Computed values

Holes in berlinite-type BPO₄ was studied in HSE06 with spin–orbit coupling, where its highest power factor over relaxation time (600 K) equals 29 ×10¹⁰ W/(m K² s).
O on F's site in Ca4Si2O7F2 in P21/c (site 4e at 0.43 0.51 0.6) was studied in r²SCAN with HSE06 band edges, where its zero phonon line (electron capture at charge 0) equals 4.74 eV, its relaxation energy (electron capture at charge 0) equals 1.51 eV, its mean phonon energy (electron capture at charge 0) equals 51 meV, its lower bound on the Huang Rhys factor (electron capture at charge 0) equals 29.3, its classical barrier to nonradiative capture (electron capture at charge 0) equals 1.73 eV and its emission peak if radiative (electron capture at charge 0) equals 3.23 eV.